We ran PBEsol+SOC on MnFe2Co4Pd2 [No. 156] and found that its density of states N(E) averaged over approximately E_F ± 0.4 eV is 1.148 states/eV per atom, its highest spin moment of any atom is 3.006 μ_B and its maximum absolute local orbital moment is 0.103 μ_B.